We ran r2SCAN on ZnPtSr (space group P4/nmm) and found that its DOS within ~0.2 eV of E_F is 0.284 states/eV per atom.